DFT results

Within transition-state theory with Eckart tunneling on PW6B95-D3(BJ)//ωB97X-D3(BJ), the protolytic elimination of HCl from SiH₂Cl₂ + HCOOH to form SiH₂ClOCHO in the gas phase (remark: the same calculation in ωB97M-V missed its lab check on rates) is found to have a base-10 logarithm of the limiting high-pressure rate constant k_∞ in cm³ molecule⁻¹ s⁻¹ at 100 °C of -23.9, a base-10 logarithm of the limiting high-pressure rate constant k_∞ in cm³ molecule⁻¹ s⁻¹ at 200 °C of -22.0, a base-10 logarithm of the limiting high-pressure rate constant k_∞ in cm³ molecule⁻¹ s⁻¹ at 300 °C of -20.6 and a base-10 logarithm of the limiting high-pressure rate constant k_∞ in cm³ molecule⁻¹ s⁻¹ at 400 °C of -19.7.